Simulation summary

| Compound | Space group | Case | Theory | Remark | Result |
|---|---|---|---|---|---|
| (010)-oriented tin sesquiselenide surface | Pnma | 8.0 Å thin film | HSE | doubtful: the cells may differ in a second way, such as a distortion that only some of them made, so their differences needn't come from the stated change | electron affinity 3.63 eV |
| WMoS2Se2 | Pmc21 | sheet, 2 layers | rev-vdW-DF2 | - | electron affinity 4.23 eV |
| Y<sub>4</sub>CuIn | P2<sub>1</sub>/m | - | HSE | doubtful: it includes the strain energy of another functional's geometry | formation energy -0.31 eV per atom |
| Bi3S4 | R-3m | I substituting for S (3-fold site), 1 in 16 | optB86b-vdW | - | density of states within about 0.4 eV of the Fermi level 0.369 states/eV per atom |
| CrMnCoSi | F-43m | - | MACE-MPA-0 (machine-learned potential) | - | lowest optical phonon at the zone centre (negative if imaginary) 194.2 cm⁻¹ |
| (100)-oriented Fe<sub>2</sub>RhAu surface | I4/mmm | 7.6 Å thin film | AM05 | - | theoretical band gap 0.00 eV |
| Ta<sub>3</sub>Ru<sub>4</sub>Cu | Pmmm | neutral Cu<sub>Ta</sub> (8-fold site), 32-atom supercell, referenced to the pure elements | HSE | doubtful: it includes the strain energy of another functional's geometry | formation energy 1.52 eV |
| CsMgZn<sub>3</sub>P<sub>3</sub> | Pmm2 | - | r2SCAN0 | - | theoretical band gap 2.18 eV |
| MnFeAl<sub>4</sub> | P4/mmm | - | GGA-PBEsol | - | magnetic moment 0.16 μB per atom |
| Pb4CdS3Se2 | R3m | (11-20) surface, 4.2 Å film | GGA-PBEsol | - | surface energy 0.24 J/m² |
| Rh<sub>2</sub>CoNi<sub>5</sub>Ag<sub>4</sub> | P1 | - | HSE12s | - | magnetic moment 0.73 μB per atom |
| Hf2Nb3TiC6 | C2/m | - | vdW-DF-C09 | - | density of states within about 0.4 eV of the Fermi level 0.313 states/eV per atom |
| AlCl3 | - | Sn substituting for Al in a sheet, 1 in 8 | HSE | - | ionization energy 6.29 eV |
| FrTlCl3 | Fm-3m | Ga substituting for Tl (site 1 of 2), 1 in 8 | r²SCAN | - | substitution energy -1.46 eV |
| MgNbOsGa | F-43m | (110) surface, 11.0 Å film | MACE-MPA-0 (machine-learned potential) | - | surface energy 1.57 J/m² |
| Y<sub>2</sub>TeSe | P6<sub>3</sub>/mmc | I<sub>Se</sub>, 1/8 substitution | OFR2 | doubtful: it includes the strain energy of another functional's geometry | substitution energy 2.63 eV |
| Fr2NbF6 | P-3m1 | neutral Nb interstitial, 27-atom cell | HSE | - | density of states within about 0.4 eV of the Fermi level 0.297 states/eV per atom |
| Ta11Nb | Cmmm | (010) surface, 13.9 Å film | GGA-PBEsol | - | surface energy 2.63 J/m² |
| AuAgCuIn<sub>3</sub> | C2/m | - | GGA-PBEsol | - | formation energy -0.03 eV per atom |
| (100)-oriented Mg<sub>2</sub>Cd<sub>3</sub>Se<sub>2</sub>Te<sub>3</sub> surface | Imm2 | 6.7 Å thin film | DFT-LDA | doubtful: the cells may differ in a second way, such as a distortion that only some of them made, so their differences needn't come from the stated change | electron affinity 3.95 eV |
| Hf<sub>2</sub>SSe<sub>3</sub> | - | neutral Va<sub>Se</sub> (site 2 of 3) in a sheet, 36-atom supercell, referenced to the pure elements | r²SCAN | doubtful | formation energy 3.69 eV |
| Na2SVO4F3 | P-1 | neutral H interstitial, 44-atom cell | CAM-B3LYP | doubtful | theoretical widest gap near the Fermi level 3.537 eV |
| zinc bromide | - | neutral Va<sub>Br</sub> in a sheet, 36-atom host supercell | GGA-PBEsol | - | theoretical widest gap near the Fermi level 3.171 eV; theoretical gap between filled and empty levels 0.000 eV |
| ScTa<sub>5</sub>Nb<sub>3</sub> | Imm2 | - | r2SCAN+D3(BJ)+SOC | - | density of states within about 0.4 eV of the Fermi level 1.308 states/eV per atom |